Relaxed structures from a DFT study of a Ga vacancy near the interface of HfO2 on GaN(0001)

They can include metastable forms and reference structures, such as a clean host or a free molecule. Learned potentials proposed many of the starting structures, and made any amorphous part.

A periodic cell (Ga149H8Hf72N150O146, charge +3), relaxed in HSE06:
525
Lattice="11.037 11.47 0 -11.92 11.47 0 0.3635 -0.1144 23.3649" pbc="T T T"
N 5.351 14.872 0.048
N -2.538 2.613 0.055
N 2.573 4.006 0.133
N -0.526 4.738 0.138
N -6.592 6.412 0.145
N 4.88 6.405 0.128
N -1.207 7.872 0.098
N -10.489 10.267 0.107
N 1.004 10.266 0.129
N -5.191 11.906 0.09
N 6.286 11.897 0.076
N -2.972 14.075 0.099
N -6.152 14.886 0.106
N 2.129 15.461 0.103
N 1.39 18.502 0.142
N -1.666 19.349 0.082
N 0.579 1.623 0.153
N 1.86 7.05 0.24
N 7.01 8.638 0.219
N -4.466 8.651 0.213
N -7.311 9.358 0.227
N 4.174 9.357 0.219
N 0.135 13.074 0.199
N -0.944 16.196 0.159
N -3.465 5.66 0.276
N -2.143 10.936 0.341
N 9.337 10.936 0.309
N -8.267 12.472 0.325
N -3.913 17.115 0.286
N 3.235 12.468 0.372
Ga 0.56 8.45 0.726
Ga -2.641 9.08 0.721
Ga 3.935 16.054 0.71
Ga 0.108 19.908 0.698
Ga -3.091 20.556 0.716
Ga -0.766 2.929 0.792
Ga -3.917 3.804 0.763
Ga 4.371 4.593 0.751
Ga 1.24 5.266 0.812
Ga -1.643 6.118 0.842
Ga 5.847 10.088 0.839
Ga -8.686 10.613 0.754
Ga 2.811 10.615 0.762
Ga -3.43 12.322 0.81
Ga 8.049 12.325 0.773
Ga -1.184 14.386 0.837
Ga -4.378 15.269 0.796
Ga 0.818 16.736 0.801
Ga -2.087 17.588 0.826
Ga 3.59 7.645 0.936
Ga -5.628 10.094 0.854
Ga -6.533 13.118 0.852
Ga 4.964 13.114 0.853
Ga -9.678 13.695 0.902
Ga 1.81 13.686 0.9
Ga 3.097 19.086 0.909
Ga -4.841 6.875 0.955
Ga -11.814 11.412 0.963
Ga -0.33 11.404 0.99
Ga -5.287 18.335 0.962
N -3.902 3.824 2.74
N 0.519 8.402 2.731
N -2.585 9.138 2.734
N -8.75 10.675 2.748
N 8.027 12.233 2.74
N 4.002 16.052 2.711
N 0.064 19.866 2.703
N -3.042 20.606 2.722
N -0.803 3.008 2.783
N 4.427 4.585 2.759
N 1.343 5.297 2.766
N -1.69 6.107 2.805
N -5.648 9.981 2.805
N 5.828 9.981 2.799
N 2.736 10.684 2.76
N -3.452 12.236 2.771
N -6.548 13.016 2.792
N 4.945 13.023 2.791
N -9.651 13.732 2.838
N 1.825 13.74 2.837
N -1.25 14.478 2.804
N -4.354 15.289 2.773
N 0.908 16.793 2.764
N -2.155 17.575 2.787
N 3.128 19.098 2.828
N -4.811 6.866 2.856
N 6.651 6.857 2.869
N 3.58 7.632 2.86
N -0.373 11.424 2.892
N -0.819 22.89 2.863
Ga -2.581 2.536 3.389
Ga 2.678 4.059 3.439
Ga -0.391 4.793 3.44
Ga -3.459 5.591 3.421
Ga 1.787 7.074 3.363
Ga -1.245 7.902 3.388
Ga -4.34 8.673 3.413
Ga 7.13 8.669 3.413
Ga -7.423 9.425 3.399
Ga 4.061 9.441 3.395
Ga -10.501 10.143 3.41
Ga 0.992 10.159 3.41
Ga -2.166 10.917 3.414
Ga 9.309 10.913 3.398
Ga -5.215 11.753 3.431
Ga 6.272 11.752 3.415
Ga -8.312 12.449 3.407
Ga 3.175 12.47 3.394
Ga -3.025 14.012 3.422
Ga -6.135 14.805 3.401
Ga 5.358 14.816 3.381
Ga 2.253 15.543 3.397
Ga -0.844 16.279 3.413
Ga -3.909 17.06 3.443
Ga 4.445 17.811 3.42
Ga 1.344 18.58 3.4
Ga -1.701 19.367 3.382
Ga 0.499 1.745 3.452
Ga 4.882 6.337 3.456
Ga 0.062 13.228 3.465
N 1.794 7.034 5.327
N 5.363 14.786 5.34
N 0.493 1.737 5.394
N 2.677 4.054 5.418
N -0.376 4.801 5.426
N -3.46 5.593 5.373
N 4.866 6.365 5.427
N -1.216 7.894 5.389
N -4.321 8.649 5.377
N 7.112 8.641 5.381
N -7.424 9.399 5.358
N 4.029 9.418 5.364
N 0.971 10.169 5.38
N -2.147 10.924 5.377
N 9.315 10.912 5.358
N -5.221 11.713 5.378
N 6.249 11.703 5.365
N -8.317 12.446 5.361
N 3.162 12.477 5.355
N 0.051 13.232 5.412
N -3.035 13.999 5.391
N 8.442 13.982 5.354
N -6.137 14.781 5.364
N 2.257 15.544 5.359
N -0.847 16.288 5.381
N -3.942 17.064 5.406
N 4.472 17.824 5.367
N 1.362 18.579 5.365
N -1.719 19.348 5.357
N 0.508 21.615 5.37
Ga 3.507 7.649 5.897
Ga 0.577 8.37 5.917
Ga 2.266 2.236 5.988
Ga -0.836 3.001 6.007
Ga 4.45 4.561 6.005
Ga -1.697 6.104 5.983
Ga -4.798 6.869 5.993
Ga 6.643 6.872 6.025
Ga -2.561 9.147 6.024
Ga 8.88 9.141 6.02
Ga -5.663 9.916 5.99
Ga 5.796 9.92 5.987
Ga -8.76 10.656 5.986
Ga 2.73 10.707 5.985
Ga -0.382 11.436 5.984
Ga 11.086 11.412 5.988
Ga -3.459 12.204 6.014
Ga 8.013 12.193 5.999
Ga -6.556 12.978 5.983
Ga 4.935 12.992 5.957
Ga 1.83 13.753 5.971
Ga -1.273 14.513 6.033
Ga -4.371 15.267 6.012
Ga 7.134 15.271 5.978
Ga 4.029 16.046 5.977
Ga 0.92 16.801 6.004
Ga -2.163 17.571 6.012
Ga 3.135 19.091 5.984
Ga 0.039 19.843 6.014
Ga 1.37 5.311 6.154
N -1.703 6.106 7.944
N 3.182 7.708 7.912
N 0.924 8.275 7.925
N -5.651 9.895 7.942
N -8.764 10.628 7.935
N 11.076 11.407 7.945
N -6.542 12.96 7.933
N 4.944 12.966 7.903
N -9.646 13.649 7.938
N 1.825 13.747 7.92
N 7.144 15.262 7.934
N 4.037 16.037 7.92
N 3.129 19.075 7.946
N -0.865 2.951 7.968
N 4.441 4.562 7.957
N -4.799 6.87 7.957
N 6.551 6.872 8.002
N -2.497 9.123 7.996
N 8.856 9.129 7.985
N 5.754 9.886 7.95
N 2.727 10.717 7.952
N -0.369 11.424 7.953
N 7.998 12.148 7.958
N -3.443 12.171 7.971
N -1.271 14.505 8.012
N -4.379 15.251 7.974
N 0.908 16.791 7.975
N -2.198 17.556 7.981
N 0.017 19.829 7.98
N 1.335 5.186 8.197
Ga -0.496 4.741 8.548
N 2.004 7.808 8.515
Ga -8.299 12.403 8.539
Ga 3.182 12.527 8.538
Ga 5.361 14.754 8.518
Ga 2.275 15.528 8.538
Ga 0.506 1.7 8.581
Ga 2.732 3.926 8.567
Ga -3.491 5.584 8.571
Ga -4.329 8.646 8.62
Ga 7.094 8.653 8.636
Ga -7.423 9.377 8.574
Ga 0.996 10.296 8.625
Ga 9.337 10.9 8.646
Ga -5.225 11.672 8.58
Ga 6.235 11.681 8.587
Ga 0.083 13.235 8.592
Ga 8.41 13.926 8.574
Ga -3.048 13.962 8.588
Ga -6.151 14.738 8.59
Ga -0.858 16.312 8.644
Ga -3.975 17.052 8.585
Ga 4.46 17.816 8.576
Ga 1.366 18.575 8.591
Ga -1.754 19.327 8.649
Ga 0.491 21.623 8.564
Ga 4.805 6.301 8.663
Ga -1.281 7.806 8.699
Ga 4.037 9.524 8.667
Ga -2.117 10.919 8.653
Ga 1.358 5.362 10.394
N 5.366 14.724 10.439
N -3.501 5.579 10.518
N -7.437 9.386 10.522
N 0.944 10.165 10.524
N -5.22 11.654 10.523
N 6.239 11.656 10.533
N -8.285 12.434 10.461
N 3.189 12.475 10.457
N 8.432 13.928 10.54
N -6.184 14.742 10.535
N 2.319 15.499 10.473
N -4.001 17.039 10.53
N 4.44 17.813 10.54
N 0.484 21.638 10.507
N 0.536 1.736 10.552
N 2.717 4.031 10.578
N -0.471 4.837 10.561
N 4.772 6.336 10.596
N -1.239 7.843 10.617
N -4.339 8.662 10.57
N 7.083 8.677 10.577
N 3.988 9.381 10.591
N -2.091 10.921 10.614
N 9.365 10.916 10.618
N 0.118 13.224 10.562
N -3.054 13.936 10.557
N 1.347 18.562 10.573
N -1.767 19.311 10.616
N -0.848 16.315 10.664
Ga -0.821 3.008 11.048
Ga 7.1 15.24 11.036
Ga 2.333 2.205 11.121
Ga -4.815 6.877 11.118
Ga 6.624 6.897 11.101
Ga -8.77 10.666 11.081
Ga 2.709 10.741 11.127
Ga -6.535 12.93 11.149
Ga 4.95 12.972 11.147
Ga 1.922 13.744 11.138
Ga -1.269 14.483 11.076
Ga -4.408 15.226 11.056
Ga 4.084 15.995 11.118
Ga 1.012 16.73 11.126
Ga 0.007 19.876 11.094
Ga 0.423 8.486 11.244
Ga -5.707 9.918 11.248
Ga -3.488 12.12 11.183
Ga 7.988 12.128 11.187
Ga 3.119 19.102 11.159
Ga 4.442 4.504 11.329
Ga -1.795 6.077 11.317
Ga 3.582 7.649 11.316
Ga 8.86 9.14 11.342
Ga -2.604 9.15 11.339
Ga 5.779 9.942 11.313
Ga 11.133 11.427 11.273
Ga -0.35 11.464 11.284
Ga -2.277 17.559 11.321
O 1.706 6.964 11.362
O -0.891 2.806 12.9
O 6.399 6.94 12.926
H -2.559 9.184 12.891
H 8.838 9.206 12.897
O -8.845 10.797 12.903
O 2.542 11.034 12.893
O 4.909 12.794 12.939
O -1.338 14.228 12.918
O -4.433 15.094 12.92
O 7.09 15.154 12.896
O 4.403 15.709 12.939
O 1.645 16.698 12.929
O -5.026 6.865 12.958
O -6.478 12.717 12.958
O -9.409 13.424 12.972
O 2.062 13.876 13.026
O 2.963 19.285 13.043
O 0.164 20.008 12.971
O -2.212 6.221 13.095
O 0.613 8.747 13.064
O -5.823 9.882 13.105
O -11.512 11.53 13.145
O -0.078 11.586 13.132
O -3.594 12.027 13.099
O 7.876 12.102 13.114
O -2.824 17.59 13.097
O 3.462 7.809 13.164
O 5.68 9.946 13.159
O -7.269 15.881 13.182
Hf 1.568 7.146 13.872
Hf -3.119 13.892 13.908
Hf 8.386 13.955 13.919
Hf 1.145 18.463 13.869
Hf 0.72 2.051 13.967
Hf 0.255 13.438 14.009
Hf -5.28 16.685 14.013
Hf -4.963 5.1 14.082
Hf -6.31 8.005 14.132
Hf -7.972 12.286 14.069
Hf -10.299 10.113 14.238
Hf 3.518 12.334 14.185
Hf 5.241 8.145 14.263
Hf 2.952 15.8 14.334
Hf 1.256 10.287 14.392
O 1.609 3.728 14.629
O 0.05 5.998 14.553
Hf -4.582 11.014 14.641
O 4.325 17.498 14.612
Hf 7.002 11.132 14.726
O -0.441 17.402 14.654
O 5.055 6.23 14.821
O -4.641 8.949 14.949
Hf -1.968 6.135 15.022
O 6.947 9.014 15.013
O -2.907 15.53 15.037
Hf -2.412 17.648 15.029
O -2.595 4.145 15.065
Hf 3.938 4.483 15.181
O 3.129 10.507 15.2
O 1.46 12.305 15.153
O 1.055 14.883 15.233
O -1.083 1.904 15.323
O 2.558 6.04 15.301
O -8.66 10.708 15.323
O 1.501 8.335 15.433
O -1.47 13.293 15.362
O 2.016 17.354 15.415
O 1.04 19.73 15.428
O -6.344 11.75 15.518
O 5.171 11.916 15.545
O -4.182 13.131 15.522
O 7.333 13.183 15.541
O 3.549 14.032 15.469
O -3.968 6.367 15.605
O -10.513 12.537 15.556
O -7.944 13.794 15.58
O -4.375 17.635 15.602
O -5.996 15.485 15.653
O -0.143 10.178 15.822
O 5.626 15.581 15.777
O -0.574 21.583 15.752
O -2.934 10.651 15.879
O 8.674 10.785 15.881
O -7.241 8.427 15.991
Hf 0.842 4.834 16.147
O 4.332 8.464 16.162
O -2.166 19.401 16.193
O -1.735 7.847 16.313
Hf 0.286 16.418 16.359
Hf 10.659 11.779 16.646
Hf -3.671 8.738 16.655
Hf 8.005 8.984 16.691
Hf -1.256 11.632 16.678
Hf -5.908 13.588 16.711
Hf 5.606 13.722 16.722
O -1.227 5.07 16.803
Hf -7.336 10.346 16.843
Hf -2.033 3.085 16.916
Hf 4.27 10.473 16.872
Hf -2.549 14.613 16.889
O -1.912 16.745 16.857
O 2.659 4.199 16.983
Hf 2.975 7.209 16.98
Hf 2.559 18.597 16.979
O -5.245 10.107 17.108
O 6.327 10.232 17.113
Hf 2.08 13.683 17.074
Hf -0.392 20.058 17.136
O 0.302 3.199 17.232
O 4.587 5.686 17.159
Hf 0.041 8.608 17.196
Hf -9.432 13.539 17.163
O 0.833 6.522 17.343
O 4.217 17.321 17.278
Hf -4.79 5.461 17.383
O 1.982 15.817 17.413
Hf -5.233 16.949 17.428
O 0.374 12.694 17.524
O -4.417 14.957 17.494
O 0.368 18.105 17.466
O 7.155 14.922 17.584
O 3.101 11.995 17.731
O -0.559 15.111 17.667
O -8.298 11.934 17.82
O 1.697 20.403 17.823
O -4.706 7.5 17.93
O 6.997 7.505 17.855
O 2.049 8.894 17.88
O 1.057 0.912 18.032
O -2.141 12.922 18.022
O 9.515 12.895 18.014
O 4.003 14.312 18.121
O -1.248 21.642 18.141
O -0.861 10.216 18.181
O -7.49 14.229 18.183
O -5.703 12.369 18.349
O 5.648 12.367 18.327
O -2.947 5.981 18.625
Hf -1.013 5.792 18.741
O -3.272 9.489 18.659
O 8.235 9.591 18.691
Hf 3.766 4.661 18.799
O -7.016 9.824 18.845
O 4.467 9.834 18.833
Hf 3.424 16.227 18.794
Hf -1.576 17.025 18.892
O -3.54 17.202 18.85
O 3.102 6.681 18.975
O 2.671 18.209 19.047
O -0.618 7.737 19.099
Hf -5.059 10.523 19.124
O -1.538 19.056 19.111
Hf 0.113 2.293 19.199
Hf 6.415 10.572 19.173
Hf -0.406 13.695 19.199
O -6.13 16.345 19.231
O 5.487 16.347 19.232
O 2.073 3.206 19.292
O 1.682 14.128 19.326
O -1.268 3.837 19.352
Hf 3.898 12.617 19.625
Hf -8.59 8.904 19.714
Hf 2.9 8.904 19.721
Hf -7.498 12.53 19.68
O -1.876 15.141 19.68
Hf -3.959 19.066 19.695
Hf -3.695 7.566 19.752
Hf -1.805 10.409 19.95
Hf 9.715 10.515 19.906
O -0.495 11.99 20.312
O -0.115 0.636 20.417
O 6.496 8.912 20.428
O 2.374 10.691 20.361
O -3.496 11.583 20.426
O 7.938 11.657 20.394
O -5.045 8.929 20.49
O -9.003 10.681 20.472
O -6.115 11.486 20.748
O 5.308 11.53 20.736
O -6.317 13.933 20.731
O 5.152 13.966 20.677
O 0.967 16.558 20.734
O 0.929 19.322 20.815
O -1.404 5.925 20.93
O -2.365 8.603 20.888
O 3.508 16.168 20.942
O 3.897 4.696 20.966
O 1.346 5.273 21.048
O 1.501 7.948 20.965
O -2.831 20.25 20.982
O -7.471 7.903 21.136
O 4.096 7.901 21.069
O -9.044 13.032 21.13
Hf -5.755 15.857 21.14
Hf 5.724 15.859 21.149
O -1.827 17.348 21.077
O -0.664 21.325 21.13
O 0.162 2.942 21.226
O -4.613 6.441 21.213
O 7.557 14.913 21.196
O -5 17.92 21.179
Hf -0.518 7.798 21.289
O -0.316 9.834 21.284
O 2.541 12.934 21.341
O -0.239 14.304 21.297
O -3.981 14.875 21.292
Hf -1.065 19.298 21.274
Hf 1.701 14.789 21.425
Hf 2.208 17.892 21.445
Hf 2.125 3.44 21.468
Hf -4.742 12.778 21.491
Hf 6.69 12.8 21.485
Hf -1.476 3.993 21.571
Hf 2.752 6.478 21.598
Hf -10.451 11.41 21.593
Hf 1.025 11.386 21.608
Hf -1.914 15.378 21.705
Hf -5.728 8.04 22.122
Hf 5.843 8.019 22.054
H -3.211 5.791 22.654
H -1.675 10.839 22.697
H 9.785 10.832 22.663
H -7.934 12.464 22.676
H 3.533 12.458 22.72
H -3.663 17.228 22.66
